DFT results

Calculations on a free-standing (011) slab of polar orthorhombic (Pca21) ZrO<sub>2</sub> with 8 cation layers (polarization along c, H<sub>2</sub>O adsorbed on both sides, 3 per side per 38 Å² surface cell) with one-shot HSE06 on r2SCAN+rVV10 orbitals and geometries (remark: this method missed its lab check; sensitive to the arrangement of H; the k-mesh can miss a band edge) yield an ionisation energy (from the bulk band edge, polarization's positive face) of 6.41 eV and an ionisation energy (from the bulk band edge, polarization's negative face) of 8.47 eV.
Calculations on a free-standing Hf<sub>0.5</sub>Zr<sub>0.5</sub>O<sub>2</sub> slab (parent phase: tetragonal P42/nmc, orientation: (101), cation layers: 5) (indexed on a 3.6 × 3.6 × 5.2 Å cell, Hf and Zr in alternate planes, with 1 × (3 O replaced by 2 N) on each face per 45 Å² cell) with r2SCAN+rVV10 (remark: not checked against measurements; it may have no barrier to the lower form; only metastable; the k-mesh can miss a band edge) yield an ionisation energy (face with the higher vacuum level) of 6.33 eV, an ionisation energy (face with the lower vacuum level) of 5.98 eV, an electron affinity (face with the higher vacuum level) of 2.92 eV, an electron affinity (face with the lower vacuum level) of 2.57 eV and a theoretical band gap (counting any surface states) of 3.41 eV.
With one-shot HSE06 on r2SCAN+rVV10 orbitals and geometries, we obtain for a free-standing (001) slab of polar orthorhombic (Pca21) HfO<sub>2</sub> with 6 cation layers (polar along c, each face carrying 3 H<sub>2</sub>O per 26 Å² cell, with 1 H⁺ fewer on the positive face and 1 more on the negative face) (remark: this method missed its lab check; some molecules are loosely bound and turn easily; sensitive to the arrangement of H; the k-mesh can miss a band edge) an ionisation energy (from the bulk band edge, polarization's positive face) of 7.15 eV and an ionisation energy (from the bulk band edge, polarization's negative face) of 6.03 eV.